Simulation summary

compound; symmetry; system; functional; remark; result
CH3NC(CH2)N(a) → CH2CN(a) + CH3N(a) at the Al-terminated RuAl(100) surface; -; -; rev-vdW-DF2; -; "d(C–N) at the transition state for the bond being cleaved 2.07 Å; transition-state imaginary-mode wavenumber with immobile slab atoms, sign dropped 251 cm-1; total net Bader charge of the adsorbed species in the TS geometry -2.43 e; zero-point energy correction to the forward activation energy -0.10 eV"
β-Ga2O3 (C2/m) with substitutional F_O at a concentration of 1.6×10²¹ cm⁻³ (2.78% of O sites); -; periodic array of neutral dopants, site beside 3 Ga (1 of them tetrahedral), at the undoped r2SCAN lattice, site symmetry m; r2SCAN meta-GGA; "the same calculation in HSE06 missed its lab check; another form is close in energy, and other methods may prefer it"; optical effective mass change with SOC relative to the value without SOC (undoped host, rigid bands, equal electron count) 0.0 %
cubic ScAl3; Pm-3m, No. 221; vacancy-mediated migration of Ag, occupying the Al lattice site, associated with a missing Al atom; r2SCAN meta-GGA; -; "silver Bader net charge in the minimum-energy state -1.29 e; magnetic moment of Ag in the lowest-energy state 0.0 μB; defect-induced volume change upon relaxation, lowest-energy state 1.3 Å^3; shortest Ag-Al distance in the lowest-energy state 2.85 Å; shortest Ag-Sc distance in the lowest-energy state 2.95 Å"
Mo; Im-3m; adsorbed atomic H on the (110) surface, unreconstructed, with the step along [1-11], on the vicinal (5 4 -1) surface with terraces 11.5 Å wide, one H per 8.1 Å of step; r²SCAN+rVV10 on rescaled PBEsol geometries; not checked against measurements; "terrace-to-step segregation energy (lowest-energy site on each, positive for enrichment at steps) 0.09 eV; change in step line energy upon H segregation from the terrace to the step edge -12 meV/Å; dilute-limit Boltzmann estimate of log10(best step site occupancy/best terrace site occupancy) at 25 °C 1.6; dilute-limit Boltzmann estimate of log10(best step site occupancy/best terrace site occupancy) at 200 °C 1.0; dilute-limit Boltzmann estimate of log10(best step site occupancy/best terrace site occupancy) at 400 °C 0.7"
Al(CH3)Cl* -> Al(CH3)* + Cl* on γ-TiAl(110) with Al termination; -; -; RPBE//rev-vdW-DF2; this method puts whole depositions too far uphill; reaction energy with each species adsorbed separately 0.12 eV
gas-phase dissociative ionization e⁻ + Mo(CO)3(PMe3) → Mo(CO)3 + PMe3⁺ + 2 e⁻; -; -; ωB97M-V//ωB97X-D3(BJ); not checked against measurements; thermochemical reaction threshold ΔE(0 K) 9.50 eV
ZnO; -; substitutional Ta impurity at the Zn site, +3 charge state, excluding phonon scattering by free carriers, isotropic average; r²SCAN + T-matrix and Boltzmann transport; "this method missed its lab check on dopants that give free carriers; the defect's scattering is probably a little low"; "lattice contribution to the thermal conductivity at 300 K with 1 × 10¹⁷ defects per cm³ 47.9 W/(m·K); lattice thermal conductivity at 300 K for a defect concentration of 1 × 10¹⁸ cm⁻³ 46.5 W/(m·K); lattice thermal conductivity at 300 K for a defect concentration of 1 × 10¹⁹ cm⁻³ 38.4 W/(m·K); κ_L at 300 K with 1 × 10²⁰ defects/cm³ 19.2 W/(m·K); phonon thermal conductivity at 300 K and a defect density of 1 × 10²¹ cm⁻³ 5.97 W/(m·K)"
the reaction Ru(acac)3(g) + 57/4 O2(g) → Ru(s) + 9 CO2(g) + 6 CO(g) + 21/2 H2O(g); -; acac: acetylacetonate; ωB97M(2) with measured sublimation enthalpies; the same calculation in ωB97M-V missed its lab check; ΔH(298 K) of reaction -57.44 eV
monoclinic Al3YN4; Cm, No. 8; H in an interstitial position, atomically ordered alloy; r²SCAN with HSE06 band edges; a lower state may be missing; "highest thermodynamically stable charge state 1 e; lowest stable defect charge state -1 e"
an antiparallel bilayer of ZrSe2 in AbC AcB stacking; -; under a vertical pressure of 8 GPa, sites lettered from the bottom, anions in capitals; DFT-LDA; not checked against measurements; "energy of the valence band top measured from the vacuum level above -5.578 eV; energy of the conduction band bottom with the top-side vacuum level set to zero -5.366 eV"
ferroelectric LiTaO3; R3c; interstitial C; r²SCAN with HSE06 band edges; "a lower state may be missing; the host's gap is unsure"; "transition level ε(1-/2-) measured from the VBM 4.44 eV; transition level ε(1-/2-) measured down from the CBM 1.00 eV"
amorphous InGaZnO_x (In/Ga/Zn molar ratio 2/2/1); -; "In atom (neighbours O at 2.13, 2.14, 2.16, 2.22 and 2.25 Å; H at 1.87 Å; nearest metal Ga at 3.07 Å; 1.87 Å from the defect) at interstitial H (charge -1; as H on metal; nearest metals In at 1.9 Å, In at 2.0 Å, In at 2.8 Å, In at 3.1 Å and In at 3.4 Å)"; LAK ΔSCF on r²SCAN geometries; "not checked against measurements; a learned potential made the glass; usually not the lowest form at this charge; without the cell's charged background, about 0.2 eV higher per unit of positive charge"; ΔBE(In 3d) relative to the In mean in the defect-free film -0.58 eV
tetragonal Ti2N; P42/mnm, No. 136; F in an interstitial position, F absorbed from F2 gas into its preferred site, coordinated to 6 Ti and 2 N; r²SCAN+rVV10 on rescaled r²SCAN geometries; not checked against measurements; "heat of solution without zero-point correction -2.98 eV; solution energy with zero-point vibrational energy (ZPVE) evaluated at the r2SCAN level -2.96 eV"
amorphous TiO2 surface bearing 4.1 OH groups per nm²; -; "reaction [C4H9S]* + MoO2Cl2 → Cl* + [C4H9S]MoO2Cl at a full inhibitor layer of butanethiol (bound by BuSH + OH* → C4H9S* + H2O; 2.7 per nm²), 1.46 nm² supercell, gas pressure 10 Pa"; transition-state theory on optB88-vdW//r²SCAN+rVV10; "not checked against measurements; in the adsorbed product the ligand only bridges to the surface; no saddle was found; one patch of a glass that a learned potential made; the products lie above the transition state; with estimated vibrations"; "log10 of the net turnover frequency in s⁻¹ at 250 °C, neglecting competing reactions 3.0; log10 of the net turnover frequency in s⁻¹ at 400 °C, neglecting competing reactions 3.5; log10 of the net turnover frequency in s⁻¹ at 550 °C, neglecting competing reactions 3.7"
an isolated pair of neutral F and Cu atoms; -; lowest electronic state found, relative to the separate atoms; scalar-relativistic ωB97M-V; not checked against measurements; "potential energy of interaction with the atoms 0.45 Å apart 689.4 eV; potential energy of interaction with the atoms 0.5 Å apart 491.5 eV; potential energy of interaction with the atoms 0.6 Å apart 266.2 eV; potential energy of interaction with the atoms 0.7 Å apart 153.6 eV; potential energy of interaction with the atoms 0.8 Å apart 91.10 eV; potential energy of interaction with the atoms 0.9 Å apart 53.34 eV"
dissociative electron ionisation of isolated Nb(SH)5 (products: Nb(SH)4, SH⁺, 2 e⁻); -; -; PBE0-D3(BJ)//ωB97X-D3(BJ); not checked against measurements; thermochemical reaction threshold ΔE(0 K) 12.35 eV
La in place of Hf at the 180° domain wall on (010) in polar orthorhombic (Pca21) HfO2; -; with the tetragonal pattern kept and the polar layers in register, charge -1, defect at (0, 0, 0) of the non-polar parent's cell, one defect per 106 Å² of wall, wall moving with oxygen staying in its cation tetrahedron; HSE06 on r²SCAN+rVV10 geometries; "not checked against measurements; uncorrected for its images' field, which can attract the wall"; "energy barrier for the domain wall to step through the defect in the easier direction 0.150 eV; E_a for the wall step through the defect, harder direction 0.523 eV; highest overall energy barrier for domain-wall motion past the defect in the easier direction 0.704 eV; overall barrier to wall passage through the defect, higher-barrier direction 0.839 eV"
Hf2Ag; I4/mmm; -; PBEsol + Boltzmann transport with electron-phonon scattering; the same calculation in r2SCAN missed its lab check; "electron-phonon resistivity at 295 K along [100] 19.6 μΩ·cm; electrical resistivity due to phonon scattering at 295 K, current along c 16.4 μΩ·cm; phonon-limited resistivity 3/Tr(σ) at 295 K 18.4 μΩ·cm; phonon-limited electron mean free path at 295 K, calculated as ρλ divided by the phonon-limited resistivity 10.3 nm"
hydrogen-free silicon oxycarbide glass with 9 atomic percent carbon (simulated as Si42C10O64); -; reaction Si-O + HF → Si-F + H-O of one molecule with one Si-O bond, attack at the Si of one SiO3C1 unit, 1.6 Å bond taken as typical, leaving O shared by 2 Si with a bridging angle of 131°; r²SCAN+rVV10; "not checked against measurements; the glass is a bond-switching model"; encounter complex energy relative to the infinitely separated molecule and glass -0.42 eV
Bi substituting for Al at the Σ7 (321)[-111] symmetric tilt grain boundary in fcc Al; -; 1 Bi atom per 0.30 nm² of GB, loaded normal to the GB at 0 K, lateral dimensions fixed, 52-site bicrystal, minimum width 4.9 Å, GB spacing 14 Å, strain relative to the clean bicrystal length, tension positive; DFT (PBEsol); "not fully relaxed; a rearranged structure's, as it has already given way in part"; normal traction at 27% strain 5.5 GPa
intermediate of the gas-phase ligand exchange Ti(N(CH3)2)4 + BH3 → TiH(N(CH3)2)3 + BH2N(CH3)2; -; in the singlet state, with the new bonds and those yet to be cleaved; ωB97M-V//ωB97X-D3(BJ); not checked against measurements; relative enthalpy at 298 K (vs. separated reactants) -182.0 kJ/mol
reaction of the [Cu(H2O)4]⁺ cation with the C4H5NO4²⁻ dianion in water to produce [Cu(C4H5NO4)(H2O)]⁻ plus 3 H2O; -; ligand, in any protonation state: iminodiacetate; LC-ωPBE-D3(BJ)/SMD//B3LYP-D4 with no outer waters; "the same calculation in ωB97M-V/SMD missed its lab check; the method's mean absolute error on like measurements is 8.8 log units"; decadic logarithm of the complexation constant at 25 °C 13.2
AlEt3 adsorbed on amorphous SiO2 with 4.1 Si-CH3 per nm²; -; not dissociated, surface concentration 0.69E14 cm-2; r²SCAN+rVV10; "one small patch, and a learned potential made the glass; at best metastable, as a reacted form is lower in r2SCAN+rVV10"; "net QTAIM charge of the adsorbate 0.02 e; vacuum level shift ΔE_vac due to adsorption 0.61 eV"
the gas-phase dissociative ionization e⁻ + SO2(OH) → SO2⁺ + OH + 2 e⁻; -; -; r²SCAN-D4//ωB97X-D3(BJ); not checked against measurements; thermochemical reaction threshold ΔE(0 K) 13.43 eV